Computed values

Calculations on bis(cyclopentadienyl)dimethylhafnium adsorbed on a full inhibitor layer of acetylacetone (enol) (bound by Hacac + OH* → C5H7O2* + H2O; 3.3 per nm²), less one molecule per cell, on amorphous HfO2 with 6.7 OH per 100 Å² of surface (supercell area of 1.19 nm²) with rev-vdW-DF2//r2SCAN+rVV10 (remark: not checked against measurements; one patch of a glass that a learned potential made) yield a molecular adsorption energy (negative if bound) of -0.54 eV.